First-principles data

Hf2ZrS4Se2 (P3m1), Se-site Br (next to 3 Hf), site fraction 1/8; rVV10 (remark: doubtful); total spin moment m_s of the cell: 0.214 μ_B; maximum atom-resolved spin moment: 0.025 μ_B
Cs2TeOF4 (Cmcm), neutral Cs vacancy (5-fold site), 32 atoms/cell; PBEsol; total spin moment m_s of the cell: 1 μ_B; maximum atom-resolved spin moment: 0.080 μ_B
GeAs2Te4 (R-3m), Ge-site W, site fraction 1/4; r2SCAN+rVV10 (remark: doubtful: the moment doesn't fit the electron count, so bands are partly filled on this k-mesh); total spin moment m_s of the cell: 3.34 μ_B; maximum atom-resolved spin moment: 2.002 μ_B
Mo2STe3 (P-6m2), neutral interstitial S, 48 atoms/cell; r2SCAN (remark: doubtful); total spin moment m_s of the cell: 0.125 μ_B; maximum atom-resolved spin moment: 0.082 μ_B
gallium monosulfide (R-3m), S-site Co, site fraction 1/14; LDA; total spin moment m_s of the cell: 1 μ_B; maximum atom-resolved spin moment: 1.093 μ_B
InAl5As6 (C2), neutral interstitial As, 48 atoms/cell; TM; total spin moment m_s of the cell: 1 μ_B; maximum atom-resolved spin moment: 0.157 μ_B
Ti3SiO8 (Pm), neutral Ti vacancy (site 1 of 3), 24 atoms/cell; optB86b-vdW; total spin moment m_s of the cell: 2 μ_B; maximum atom-resolved spin moment: 0.772 μ_B
M'-type lutetium orthotantalate, Lu-site Hf, site fraction 1/4; WC; total spin moment m_s of the cell: 0.929 μ_B; maximum atom-resolved spin moment: 0.530 μ_B